{"compound": "CsI2Br", "space_group": "#160", "method": "DFT-r2SCAN", "ε_elec from r2SCAN": 4.00}
{"compound": "ThGe2O6", "space_group": "#155", "method": "DFT-r2SCAN", "remark": "without LO-TO splitting", "highest-frequency Γ mode without LO–TO splitting [1/cm]": 836}
{"compound": "Na2ZnNi3O8", "space_group": "#12", "method": "r2SCAN+U", "net spin moment [μB/atom]": 0.00}
{"compound": "LaZn2As2", "space_group": "#164", "method": "DFT-PBEsol", "resistivity ρ at 300 K [uOhm cm]": 44.2}
{"compound": "Lu2Ir2Te", "space_group": "R-3m", "method": "DFT-r2SCAN", "spin polarization P of the electric current (P < 0 for minority spin) [%]": 0.0, "minimum plasma energy ħω_p over all directions [eV]": 2.24, "largest plasma energy ħω_p along any direction [eV]": 2.26, "ρλ product [10⁻¹⁶ Ω m²]": 42.7, "minimum ρλ over the transport axes [10⁻¹⁶ Ω m²]": 35.5, "resistivity × electron MFP, worst axis [10⁻¹⁶ Ω m²]": 72.2}
{"compound": "Pd3In", "space_group": "#221", "method": "DFT-r2SCAN", "total DOS at the Fermi energy [per eV per atom]": 0.747}
{"compound": "Si2H2BrCl", "space_group": "#6", "method": "the Bethe-Salpeter equation (on r2SCAN's bands)", "S1 exciton binding energy (BSE) [eV]": 0.987, "E(first bright exciton) − E(S1) [meV]": 0.000, "energy of the first non-dark singlet exciton relative to the lowest singlet [meV]": 0.000, "total oscillator strength f_tot of the first bright exciton [per nm³]": 2.93, "lowest bright exciton oscillator strength for optimally polarised light [per nm³]": 8.8, "singlet–triplet exchange splitting of the lowest exciton [meV]": 245.8}
{"compound": "Th2Sc", "space_group": "#139", "method": "DFT-PBEsol", "atomic volume [Å^3/atom]": 28.4}
{"compound": "LaRh6Si4", "space_group": "#187", "method": "linear response in PBEsol", "electron-phonon coupling strength": 0.22}
{"compound": "LiCu2Sn", "space_group": "#194", "method": "r2SCAN, from the optical spectrum", "Drude plasma frequency [eV]": 6.15}
{"compound": "Al3BC3", "space_group": "#185", "method": "a switching path (energies and Berry phases in r2SCAN)", "ideal switching field [MV/cm]": 4.4}
{"compound": "CoRh(BO3)2", "space_group": "#148", "system": "temperature: 300, grain: 20", "method": "Boltzmann equation in r2SCAN", "average κL at room temperature (BTE, r2SCAN) [W/m·K]": 59.76, "smallest principal value of the lattice thermal conductivity tensor at room temperature from the Boltzmann transport equation with r²SCAN [W/m·K]": 50.65, "κL,max/κL,min at room temperature (r2SCAN, BTE)": 1.27, "r2SCAN BTE mode-averaged phonon linewidth normalized by frequency at room temperature [%]": 0.5, "Wigner coherence term as a fraction of the total lattice thermal conductivity at room temperature (r2SCAN, Boltzmann transport) [%]": 0.0, "lattice thermal conductivity κL at room temperature with 20 nm grains (r2SCAN) [W/m·K]": 11.6}